Relaxed structures from a DFT study of Cu on Zn's site at the Zn core of the 30° Shockley partial in ZnSe (F-43m)

They can include metastable forms and reference structures, such as a clean host or a free molecule. Learned potentials proposed many of the starting structures, and made any amorphous part.

The defect in the dipole's cell (CuSe288Zn287, net moment 1 μB), relaxed in r2SCAN:
576
Lattice="21.4935 -19.6491 0.9503 20.2659 19.6491 -1.1305 0 0 16.0278" pbc="T T T"
Se 11.007 9.384 -0.536
Zn 27.237 10.251 -0.522
Se 27.236 12.683 -0.482
Se 15.691 6.116 -0.379
Se 22.663 6.128 -0.351
Zn 24.956 6.968 -0.414
Se 17.988 9.386 -0.377
Se 24.936 9.41 -0.43
Zn 13.328 10.191 -0.438
Zn 20.302 10.209 -0.375
Se 13.354 12.661 -0.433
Se 20.315 12.663 -0.352
Zn 15.68 13.464 -0.361
Zn 22.629 13.496 -0.384
Zn 22.727 3.679 -0.269
Zn 18.004 6.929 -0.346
Se 22.67 15.948 -0.311
Zn 18.071 16.758 -0.265
Se 25.252 -0.433 -0.073
Zn 13.709 0.406 -0.058
Zn 20.608 0.402 -0.09
Zn 27.513 0.447 -0.047
Se 16.156 -3.692 0.136
Zn 18.45 -2.867 0.076
Zn 25.449 -2.904 0.167
Se 13.917 -6.969 0.328
Se 27.869 -6.938 0.254
Zn 30.186 -6.069 0.325
Se 30.184 -3.61 0.27
Zn 11.546 -2.879 0.285
Zn 9.29 -6.167 0.534
Se 9.275 -3.745 0.601
Zn 32.506 -2.929 0.571
Se 37.233 -3.72 0.664
Zn 4.723 -2.856 0.757
Se 39.693 -0.428 0.813
Se 4.829 -0.403 0.892
Se 32.752 -0.417 0.86
Zn 37.408 0.409 0.862
Zn 9.399 0.326 1
Zn 2.551 0.432 0.969
Se 37.583 2.86 1.061
Zn 5.121 3.686 1.2
Zn 33.08 3.788 1.204
Se 33.068 6.208 1.271
Zn 30.702 0.661 1.406
Se 9.816 2.777 1.362
Se 30.757 3.036 1.448
Zn 7.518 6.916 1.4
Se 12.166 6.053 1.533
Zn 28.41 7.023 1.457
Se 28.407 9.45 1.469
Zn 26.082 13.499 1.536
Zn 12.178 3.555 1.581
Se 26.129 6.156 1.585
Zn 14.482 6.893 1.611
Se 14.493 9.365 1.573
Se 21.465 9.393 1.626
Zn 16.811 10.186 1.623
Zn 23.772 10.223 1.581
Se 16.838 12.65 1.641
Se 23.772 12.668 1.61
Se 16.953 2.85 1.721
Se 23.898 2.851 1.74
Zn 19.255 3.667 1.743
Zn 26.165 3.716 1.656
Se 19.186 6.121 1.663
Zn 21.49 6.942 1.651
Zn 19.158 13.475 1.657
Se 19.213 15.933 1.729
Zn 21.536 16.775 1.706
Se 28.711 -0.464 1.921
Se 21.782 -0.422 1.927
Zn 17.148 0.402 1.908
Zn 24.074 0.399 1.91
Se 14.871 -0.428 1.953
Se 24.257 -16.766 2.111
Zn 19.639 -15.946 2.136
Se 19.624 -3.683 2.089
Se 26.675 -3.655 2.148
Zn 14.976 -2.874 2.132
Zn 21.932 -2.877 2.078
Se 19.703 -13.495 2.209
Se 26.663 -13.501 2.228
Zn 22.026 -12.67 2.19
Se 22.043 -10.216 2.21
Zn 17.416 -9.392 2.247
Zn 24.366 -9.398 2.226
Se 17.382 -6.948 2.224
Se 24.356 -6.944 2.188
Zn 19.692 -6.132 2.175
Zn 26.674 -6.091 2.232
Cu 28.97 -2.905 2.217
Zn 15.122 -12.646 2.293
Se 29.02 -10.254 2.316
Se 15.104 -10.212 2.327
Se 31.348 -6.945 2.348
Zn 12.749 -6.145 2.334
Se 12.7 -3.719 2.285
Zn 31.336 -9.419 2.4
Zn 10.458 -9.398 2.479
Se 10.445 -6.971 2.524
Zn 33.675 -6.168 2.513
Se 33.727 -3.693 2.578
Zn 8.137 -2.869 2.615
Se 5.828 -3.715 2.743
Zn 36.07 -2.908 2.669
Se 36.231 -0.437 2.85
Zn 40.858 0.418 2.825
Se 8.238 -0.492 2.899
Zn 6.016 0.391 2.919
Zn 33.973 0.446 2.879
Se 1.385 -0.414 2.958
Zn 36.471 3.709 3.077
Se 6.271 2.846 3.206
Se 34.151 2.88 3.185
Zn 31.908 7.017 3.291
Zn 8.668 3.526 3.385
Se 8.674 6.04 3.406
Se 29.589 6.231 3.448
Zn 29.55 3.818 3.462
Zn 10.99 6.891 3.514
Se 11.003 9.373 3.465
Zn 27.237 10.249 3.486
Se 27.233 12.68 3.525
Se 13.427 2.808 3.625
Se 15.687 6.106 3.624
Zn 24.957 6.968 3.593
Se 17.987 9.382 3.629
Se 24.936 9.41 3.578
Zn 13.324 10.187 3.566
Zn 20.3 10.206 3.631
Se 13.352 12.659 3.57
Zn 15.678 13.463 3.644
Zn 22.628 13.494 3.624
Se 27.331 2.885 3.664
Zn 15.731 3.644 3.698
Zn 22.729 3.679 3.735
Se 22.663 6.128 3.656
Zn 18 6.924 3.658
Se 20.314 12.661 3.655
Se 22.668 15.945 3.697
Zn 18.07 16.758 3.74
Se 20.437 2.851 3.76
Se 11.416 -0.52 3.903
Se 18.319 -0.419 3.928
Se 25.25 -0.429 3.93
Zn 13.641 0.347 3.936
Zn 20.61 0.402 3.915
Zn 27.511 0.441 3.852
Se 20.773 -16.777 4.131
Zn 23.105 -15.944 4.116
Se 16.152 -3.688 4.143
Se 23.111 -3.682 4.099
Zn 18.448 -2.868 4.083
Zn 25.44 -2.904 4.084
Se 23.174 -13.488 4.191
Zn 18.564 -12.667 4.221
Zn 25.506 -12.673 4.223
Se 18.567 -10.219 4.245
Se 25.532 -10.212 4.234
Zn 20.884 -9.399 4.213
Se 20.86 -6.948 4.182
Se 27.869 -6.931 4.245
Zn 16.214 -6.131 4.228
Zn 23.178 -6.137 4.178
Se 30.198 -3.619 4.213
Se 16.246 -13.496 4.284
Zn 13.942 -9.397 4.339
Zn 27.861 -9.396 4.298
Se 13.914 -6.964 4.331
Zn 30.191 -6.077 4.333
Zn 11.554 -2.871 4.324
Se 11.627 -10.206 4.465
Zn 9.281 -6.154 4.547
Se 9.265 -3.737 4.609
Zn 32.511 -2.951 4.591
Se 37.232 -3.72 4.667
Zn 4.72 -2.862 4.768
Se 39.694 -0.428 4.819
Se 4.814 -0.408 4.906
Se 32.769 -0.432 4.869
Zn 37.409 0.41 4.864
Zn 2.541 0.433 4.973
Se 37.584 2.86 5.068
Zn 5.108 3.69 5.194
Zn 33.076 3.784 5.207
Se 33.064 6.203 5.277
Zn 30.732 0.651 5.393
Se 9.903 2.78 5.445
Zn 7.511 6.927 5.373
Se 30.75 3.023 5.45
Se 12.186 6.098 5.539
Zn 28.41 7.021 5.464
Se 28.406 9.447 5.477
Zn 26.088 13.506 5.543
Zn 12.212 3.626 5.585
Se 26.129 6.154 5.593
Zn 14.504 6.912 5.615
Se 14.5 9.379 5.578
Se 21.466 9.395 5.633
Zn 16.818 10.193 5.629
Zn 23.773 10.227 5.588
Se 16.841 12.655 5.647
Se 23.777 12.673 5.618
Se 16.947 2.85 5.724
Se 23.897 2.853 5.748
Zn 19.25 3.667 5.747
Zn 26.163 3.714 5.66
Se 19.183 6.121 5.67
Zn 21.489 6.943 5.657
Zn 19.161 13.478 5.663
Se 19.213 15.936 5.735
Zn 21.535 16.778 5.713
Zn 10.296 0.319 5.815
Se 21.783 -0.42 5.935
Se 28.699 -0.42 5.923
Zn 17.139 0.402 5.913
Zn 24.073 0.404 5.908
Se 14.86 -0.429 5.956
Se 24.25 -16.765 6.117
Zn 19.641 -15.946 6.143
Se 19.623 -3.683 6.097
Se 26.641 -3.673 6.144
Zn 14.984 -2.871 6.146
Zn 21.929 -2.874 6.084
Se 19.704 -13.495 6.217
Se 26.658 -13.497 6.227
Zn 22.028 -12.67 6.198
Se 22.045 -10.215 6.217
Zn 24.369 -9.401 6.232
Se 17.382 -6.949 6.229
Se 24.358 -6.942 6.194
Zn 19.691 -6.133 6.181
Zn 26.685 -6.14 6.233
Zn 28.982 -2.919 6.165
Zn 15.12 -12.647 6.298
Se 15.102 -10.213 6.332
Se 29.018 -10.247 6.311
Zn 17.415 -9.393 6.253
Zn 12.752 -6.161 6.347
Se 12.713 -3.735 6.3
Zn 31.341 -9.435 6.406
Se 31.356 -6.957 6.355
Zn 10.458 -9.404 6.484
Se 10.446 -6.978 6.526
Zn 33.685 -6.18 6.523
Se 33.742 -3.702 6.591
Zn 8.156 -2.869 6.644
Zn 36.085 -2.908 6.677
Se 5.842 -3.703 6.751
Zn 40.859 0.419 6.834
Se 8.21 -0.441 6.865
Se 36.236 -0.438 6.857
Zn 5.975 0.458 6.907
Zn 33.983 0.451 6.882
Se 1.386 -0.412 6.968
Zn 36.472 3.711 7.082
Se 6.278 2.89 7.202
Se 34.15 2.882 7.191
Zn 31.908 7.015 7.298
Zn 8.669 3.649 7.368
Se 8.666 6.117 7.4
Zn 29.554 3.813 7.47
Se 29.589 6.226 7.454
Zn 11.003 6.9 7.529
Se 11.01 9.38 7.477
Zn 27.237 10.25 7.492
Se 27.235 12.682 7.532
Se 13.446 2.838 7.632
Se 15.691 6.116 7.634
Zn 24.956 6.968 7.6
Se 17.988 9.386 7.636
Se 24.936 9.41 7.584
Zn 13.331 10.186 7.576
Zn 20.302 10.209 7.638
Se 13.359 12.657 7.582
Zn 22.629 13.497 7.63
Se 27.333 2.883 7.672
Zn 15.754 3.658 7.711
Zn 22.725 3.68 7.742
Se 22.662 6.129 7.663
Zn 18.004 6.929 7.667
Se 20.315 12.663 7.661
Zn 15.685 13.462 7.653
Se 22.67 15.948 7.702
Zn 18.075 16.759 7.749
Se 20.434 2.853 7.765
Se 18.317 -0.418 7.932
Se 25.245 -0.427 7.939
Zn 20.607 0.404 7.921
Zn 27.497 0.451 7.898
Se 11.462 -0.467 7.965
Zn 13.709 0.406 7.956
Se 20.774 -16.777 8.139
Zn 23.107 -15.944 8.127
Se 23.119 -3.681 8.104
Zn 18.45 -2.867 8.092
Zn 25.438 -2.888 8.123
Se 23.177 -13.488 8.199
Zn 18.564 -12.666 8.227
Zn 25.512 -12.68 8.233
Se 25.532 -10.217 8.243
Zn 20.885 -9.398 8.219
Se 20.862 -6.946 8.189
Zn 16.216 -6.134 8.235
Zn 23.18 -6.139 8.188
Se 16.157 -3.692 8.152
Se 16.246 -13.494 8.29
Se 18.567 -10.218 8.252
Zn 13.942 -9.402 8.348
Zn 27.866 -9.422 8.31
Se 13.917 -6.97 8.343
Se 27.867 -6.945 8.259
Zn 30.193 -6.127 8.337
Se 30.206 -3.63 8.25
Zn 11.546 -2.879 8.299
Se 11.626 -10.207 8.474
Zn 9.289 -6.167 8.548
Se 9.275 -3.745 8.615
Zn 32.553 -2.928 8.59
Se 37.237 -3.721 8.678
Zn 4.723 -2.856 8.771
Se 39.694 -0.428 8.826
Se 4.829 -0.403 8.906
Se 32.773 -0.424 8.875
Zn 37.411 0.412 8.873
Zn 9.398 0.326 9.014
Zn 2.551 0.432 8.983
Se 37.583 2.861 9.074
Zn 5.121 3.685 9.214
Zn 33.079 3.785 9.216
Se 33.066 6.203 9.284
Zn 30.739 0.657 9.413
Se 9.815 2.777 9.376
Zn 7.518 6.911 9.414
Se 30.752 3.026 9.462
Se 12.166 6.051 9.547
Zn 28.411 7.02 9.47
Se 28.407 9.447 9.483
Zn 12.178 3.553 9.595
Se 26.13 6.153 9.6
Zn 14.482 6.89 9.625
Se 14.494 9.363 9.587
Se 21.465 9.393 9.64
Zn 16.813 10.184 9.637
Zn 23.771 10.223 9.595
Se 23.772 12.668 9.624
Zn 26.082 13.499 9.55
Se 16.952 2.85 9.735
Zn 26.163 3.713 9.672
Se 19.185 6.121 9.677
Zn 21.489 6.943 9.665
Se 16.841 12.648 9.656
Zn 19.161 13.475 9.671
Se 19.215 15.933 9.743
Zn 21.538 16.776 9.72
Se 23.896 2.853 9.755
Zn 19.253 3.668 9.758
Se 21.781 -0.421 9.941
Se 28.702 -0.413 9.942
Zn 17.148 0.402 9.922
Zn 24.068 0.405 9.926
Se 14.871 -0.428 9.967
Se 24.257 -16.766 10.125
Zn 19.639 -15.945 10.15
Se 19.628 -3.682 10.103
Zn 14.975 -2.874 10.146
Zn 21.935 -2.873 10.095
Se 19.703 -13.494 10.223
Se 26.663 -13.501 10.242
Zn 22.027 -12.669 10.204
Se 22.044 -10.214 10.223
Zn 24.368 -9.402 10.24
Se 17.384 -6.948 10.238
Se 24.357 -6.942 10.203
Zn 19.693 -6.132 10.189
Zn 26.683 -6.146 10.249
Se 26.639 -3.674 10.16
Zn 28.967 -2.902 10.209
Zn 15.121 -12.648 10.306
Se 29.02 -10.257 10.331
Se 15.104 -10.214 10.341
Zn 17.416 -9.392 10.261
Zn 12.748 -6.145 10.348
Se 12.7 -3.72 10.299
Zn 31.34 -9.437 10.416
Se 31.356 -6.954 10.365
Zn 10.458 -9.399 10.493
Se 10.444 -6.973 10.538
Zn 33.689 -6.181 10.53
Se 33.738 -3.702 10.598
Zn 8.136 -2.869 10.629
Zn 36.086 -2.907 10.685
Se 5.828 -3.715 10.757
Zn 40.859 0.419 10.84
Se 8.237 -0.493 10.913
Se 36.238 -0.437 10.865
Zn 6.015 0.391 10.933
Zn 33.987 0.454 10.902
Se 1.386 -0.414 10.972
Zn 36.474 3.711 11.091
Se 6.271 2.846 11.22
Se 34.151 2.884 11.2
Zn 31.909 7.015 11.305
Zn 8.668 3.525 11.399
Se 8.674 6.04 11.421
Zn 29.553 3.814 11.485
Se 29.589 6.226 11.461
Zn 10.991 6.888 11.529
Se 11.005 9.37 11.482
Zn 27.237 10.248 11.499
Se 27.233 12.679 11.539
Se 13.427 2.808 11.64
Se 15.686 6.105 11.639
Zn 24.956 6.967 11.607
Se 17.987 9.382 11.643
Se 24.935 9.409 11.591
Zn 13.327 10.182 11.581
Zn 20.3 10.206 11.645
Se 13.357 12.655 11.588
Zn 22.628 13.494 11.638
Se 27.332 2.881 11.681
Zn 15.731 3.643 11.713
Se 22.662 6.128 11.67
Zn 18 6.923 11.673
Se 20.314 12.661 11.669
Zn 15.683 13.461 11.659
Se 22.668 15.945 11.712
Se 20.436 2.852 11.774
Zn 22.727 3.679 11.753
Zn 18.075 16.759 11.755
Se 11.415 -0.52 11.917
Se 18.319 -0.418 11.942
Se 25.245 -0.428 11.949
Zn 20.609 0.403 11.932
Zn 27.496 0.45 11.936
Zn 13.641 0.347 11.951
Se 20.773 -16.776 12.145
Zn 23.105 -15.944 12.13
Se 23.122 -3.682 12.112
Zn 18.448 -2.867 12.097
Se 23.174 -13.488 12.205
Zn 18.565 -12.666 12.235
Zn 25.506 -12.675 12.238
Se 25.531 -10.212 12.25
Zn 20.886 -9.398 12.228
Se 20.863 -6.946 12.196
Zn 16.214 -6.131 12.242
Zn 23.181 -6.139 12.202
Se 16.152 -3.688 12.156
Zn 25.441 -2.889 12.156
Se 16.247 -13.494 12.298
Se 18.569 -10.218 12.259
Zn 27.862 -9.41 12.317
Se 13.914 -6.965 12.344
Se 27.866 -6.936 12.27
Se 30.203 -3.625 12.256
Zn 11.553 -2.871 12.338
Zn 13.942 -9.398 12.353
Zn 30.193 -6.122 12.352
Se 11.626 -10.208 12.479
Zn 9.281 -6.154 12.561
Se 9.264 -3.737 12.623
Zn 32.551 -2.923 12.603
Se 37.237 -3.722 12.684
Zn 4.72 -2.861 12.782
Se 39.696 -0.428 12.834
Se 4.814 -0.408 12.92
Se 32.769 -0.421 12.883
Zn 37.412 0.411 12.884
Zn 2.541 0.433 12.988
Se 37.585 2.861 13.082
Zn 5.108 3.691 13.209
Zn 33.078 3.785 13.226
Se 33.065 6.205 13.292
Zn 30.73 0.655 13.429
Zn 7.511 6.928 13.388
Se 9.903 2.78 13.46
Se 30.752 3.026 13.473
Zn 28.41 7.02 13.478
Se 28.406 9.447 13.489
Zn 12.212 3.626 13.6
Se 12.186 6.098 13.554
Se 26.129 6.153 13.606
Zn 14.504 6.912 13.63
Se 14.5 9.379 13.594
Se 21.466 9.394 13.647
Zn 16.819 10.192 13.644
Zn 23.773 10.227 13.602
Se 23.777 12.673 13.631
Zn 26.088 13.506 13.556
Se 16.947 2.85 13.738
Zn 26.163 3.714 13.683
Se 19.183 6.121 13.684
Zn 21.488 6.943 13.672
Se 16.842 12.654 13.663
Zn 19.161 13.478 13.678
Zn 21.536 16.778 13.728
Zn 10.296 0.319 13.829
Se 23.897 2.851 13.763
Zn 19.25 3.667 13.763
Se 19.214 15.936 13.751
Se 21.783 -0.421 13.949
Zn 17.139 0.402 13.927
Zn 24.074 0.402 13.946
Se 14.86 -0.429 13.97
Se 28.7 -0.418 13.959
Se 24.25 -16.765 14.131
Se 19.625 -3.683 14.108
Zn 21.932 -2.874 14.104
Zn 19.642 -15.946 14.158
Se 19.704 -13.494 14.231
Se 26.658 -13.497 14.241
Zn 22.028 -12.669 14.213
Se 22.045 -10.214 14.232
Se 17.383 -6.949 14.243
Se 24.359 -6.941 14.213
Zn 19.692 -6.132 14.196
Se 26.647 -3.669 14.177
Zn 14.983 -2.871 14.159
Zn 15.12 -12.646 14.313
Se 15.102 -10.212 14.346
Se 29.018 -10.247 14.329
Zn 17.415 -9.392 14.267
Zn 24.369 -9.4 14.251
Zn 26.685 -6.137 14.27
Se 12.712 -3.735 14.313
Zn 28.993 -2.917 14.26
Zn 31.34 -9.432 14.421
Se 31.353 -6.953 14.374
Zn 12.752 -6.161 14.36
Zn 10.458 -9.405 14.498
Se 10.445 -6.979 14.54
Zn 33.683 -6.175 14.535
Se 33.74 -3.699 14.604
Zn 8.156 -2.869 14.658
Zn 36.082 -2.908 14.691
Se 5.842 -3.703 14.765
Zn 40.859 0.419 14.849
Se 8.21 -0.441 14.879
Se 36.234 -0.437 14.871
Zn 5.975 0.458 14.921
Zn 33.98 0.451 14.921
Se 1.386 -0.412 14.983
Zn 36.474 3.712 15.097
Se 6.278 2.891 15.216
Se 34.153 2.885 15.207
Zn 31.908 7.017 15.314
Zn 8.669 3.65 15.382
Se 8.666 6.117 15.414
Zn 29.549 3.817 15.495
Se 29.589 6.23 15.468
Zn 11.002 6.904 15.543
Se 13.446 2.838 15.646
Se 27.331 2.881 15.686
Zn 15.754 3.658 15.726
Se 20.435 2.851 15.779
Se 18.317 -0.419 15.945
Se 11.462 -0.466 15.978
Zn 23.107 -15.944 16.141
Se 23.117 -3.681 16.116
Se 20.774 -16.777 16.153
Se 23.177 -13.488 16.213
Zn 18.564 -12.666 16.241
Zn 25.512 -12.678 16.248
Zn 20.884 -9.398 16.235
Se 20.86 -6.947 16.203
Zn 16.216 -6.134 16.249
Zn 23.177 -6.135 16.21
Se 16.246 -13.493 16.305
Se 18.567 -10.218 16.266
Se 25.534 -10.216 16.258
Zn 27.865 -9.408 16.328
Zn 13.942 -9.401 16.362
Se 11.626 -10.206 16.487
